| compound | symmetry | case | functional | elastic constant C44 [GPa] | Poisson's ratio (Hill average) | longitudinal speed of sound in a polycrystal [km/s] | transverse speed of sound in a polycrystal [km/s] | elastic Debye temperature [K] |
|---|---|---|---|---|---|---|---|---|
| trigonal RbNaPb2Sb2 | P3m1, No. 156 | - | PET-OMat-S (machine-learned potential) | 9.58 | 0.276 | 2.249 | 1.252 | 123.3 |
| tetragonal Pd4Ni | I4/mmm, No. 139 | - | PET-OMat-S (machine-learned potential) | 83.82 | 0.357 | 4.590 | 2.166 | 297.9 |
| tetragonal Ti5Mo4Ni | P4/mmm, No. 123 | - | EAM (force field) | 94.09 | 0.298 | 6.082 | 3.261 | 429.9 |
| tetragonal Ag8Ga | I4/mmm, No. 139 | on the lattice of Ag8Pb | PET-OMat-S (machine-learned potential) | 20.62 | 0.378 | 2.840 | 1.259 | 158.3 |